Within PET-OMAD-S (machine-learned potential), monoclinic AuCu2Sn4 (space group C2/m, #12) (remark: without LO-TO splitting) is found to have a top zone-centre optical mode of 162 cm-1. orthorhombic Cu2CdSiSe4 (space group Ama2, #40) was studied in PBEsol, where its formation enthalpy equals -0.3 eV per atom. trigonal HfVS4 (space group P-3m1, #164) was studied in rVV10, where its formation enthalpy equals -1.3 eV per atom. Within PBEsol, monoclinic AuZn5 (space group P21/m, #11) ((010)-plane biaxial strain: -1.5%) is found to have an atomic volume of 14 Å3/atom. Within PBEsol, Tl2MoBr5I (space group I4mm) is found to have a DOS near E_F (about ±0.2 eV) of 0.537 states/eV per atom, a spin polarization near E_F of 100 % and a highest spin moment of any atom of 1.581 μ_B. Within PBEsol+D3(BJ), hexagonal Mg3PN3 (space group P63/mmc, #194) is found to have a computed energy gap of 0.0 eV. cubic RhAl (space group P213, #198) (constrained to the PtAl lattice) was studied in r2SCAN, where its ⟨d_NN⟩ equals 2.542 Å and its average Rh-site bond length (7 nearest neighbors) equals 2.615 Å. rhombohedral CoAg (space group R-3m, #166) (ε_biax = +1.6% in the (0001) plane, all other strains zero) was studied in HSE06, where its computed energy gap equals 0.0 eV. tetragonal YAuZn2Ge (space group I4mm, #107) was studied in HSE06, where its computed energy gap equals 0.0 eV. Within PBEsol, orthorhombic Mg2HfZrRh2Ga2 (space group Fmm2, #42) is found to have an atomic volume of 17 Å3/atom. Within PET-OMat-S (machine-learned potential), SbTeSe3 (space group P21/m) (at 3 GPa) (remark: doubtful: the cell's symmetry or starting geometry may have kept it from a lower structure) is found to have an atomic volume of 28 Å3/atom. Within LDA, monoclinic C4H6 (space group C2/m, #12) ((001)-plane biaxial strain: -0.75%) is found to have an atomic volume of 8 Å3/atom.